Simulation summary

| compound | symmetry | system | functional | quadrupole coupling eQVzz/h of ²⁷Al [MHz] | net spin on the atom (in its Voronoi cell) [electrons] |
|---|---|---|---|---|---|
| wurtzite AlN | P6$_3$mc, #186 | titanium at the aluminum position neighboring hydrogen in an interstitial position, charge -1, spin 1/2, about Cs symmetry, nucleus: Al with 4 N at 1.86 to 1.90 Å, 3.13 Å from the atom with the most spin | DD-PBE0 on HSE06 geometries | -1.61 | 0.005 |